| crystal | symmetry | functional | result |
|---|---|---|---|
| AuInY | P-62m, #189 | r2SCAN | zz component of the Y electric-field-gradient tensor in its principal axis system -3.45 ×10²¹ V/m²; (Vxx − Vyy)/Vzz at the Y site 0.70; zz component of the In electric-field-gradient tensor in its principal axis system -6.61 ×10²¹ V/m²; (Vxx − Vyy)/Vzz at the In site 0.45; magnitude of the In quadrupole coupling constant 123 MHz; highest In NQR frequency 20.2 MHz |
| C11H19N3O3 | P1, #1 | r²SCAN+rVV10 | dNN(H–N) 1.02 angstrom; dNN(C–H) 1.08 angstrom; dNN(C–O) 1.21 angstrom; dNN(C–N) 1.33 angstrom |
| In5La2Mg | I4/mmm, #139 | r2SCAN | small-sphere absorption in water over the 400–700 nm range 19 μm²/μm³; small-sphere absorption in water over the 700–1350 nm range 2.8 μm²/μm³ |
| MnPt6Au | P4/mmm | r2SCAN | dNN(Mn–Pt) 2.75 angstrom; shortest Pt–Pt distance 2.75 angstrom; dNN(Pt–Au) 2.78 angstrom |